* hafnium zirconate (HfZrO4) (Pc, no. 7), defect pair of silicon substituting for hafnium and tungsten substituting for hafnium, polar orthorhombic phase, Hf and Zr in alternate (001) planes, charge +2, C1 symmetry, local vibrational mode: the 3rd highest of 3 found about its light atoms: r²SCAN (remark: its lab check passed, but had no case like this; may lie within the host's longitudinal optical band) harmonic wavenumber 819 cm-1, harmonic frequency calculated in the 96-atom host supercell with one k-point 844 cm-1, harmonic LVM frequency ω with ³⁰Si instead of ²⁸Si as the defect Si atom 809 cm-1
* adsorbate-free Mo(110), band of the in-plane vibration of H bonded to three Mo (the higher in wavenumber of 2 such; one mode per cell) at the reacting site before the step NMe2* + H* → HNMe2 (earlier: HNMe2 dissociates at a bond to H), 1.1 nm² cell: r²SCAN+rVV10 (remark: such values missed their lab check in r2SCAN+rVV10) harmonic wavenumber 821 cm-1, harmonic frequency of the deuterated isotopologue (D replacing H) 582 cm-1
* adsorbate-free Rh(111), band of the bend of CH bonded to two C and Co (the 2nd highest in wavenumber of 6 such; one mode per cell) at the reacting site after the step CoCp(CO)2 → Co(C5H5)(CO)* + CO*, 1.0 nm² cell: GGA-PBEsol (remark: such values missed their lab check in r2SCAN+rVV10; the product may have lower forms) harmonic wavenumber 1220 cm-1
* calcium difluoride (CaF2) (Fm-3m, no. 225), defect pair of oxygen substituting for fluorine and a missing fluorine atom, charge +1, C2v symmetry, local vibrational mode: the only one: PBEsol at r²SCAN's lattice (remark: may lie within the host's longitudinal optical band) harmonic wavenumber 429 cm-1